We ran DFT (PBEsol) on the (001) surface of TiGeSi (C2/c) (6.5 Å film) and found that its work function φ is 4.0 eV.